[HSEsol] Ti5CrN6 (C2/m) (remark: not the ground state): calculated band gap = 0.0 eV
[HSE03] RaSrCaFeS6 (F-43m), magnetic ordering: ferromagnetic: calculated band gap = 0.0 eV
[TM] TiRu2Al5 (Cm): calculated band gap = 0.0 eV
[rVV10] F (R-3m), at 2 GPa (remark: doubtful: two programs disagree under rVV10): calculated band gap = 1.9 eV
[HSE06] YC (yttrium monocarbide) (P-6m2): calculated band gap = 0.0 eV
[PBEsol] Fe4CoMn3B4 (Amm2): calculated band gap = 0.0 eV
[HSE06+D3(BJ)] CO2 (carbon dioxide) (Pnma): calculated band gap = 8.5 eV
[SG4] RhB2 (Pmmn): calculated band gap = 0.0 eV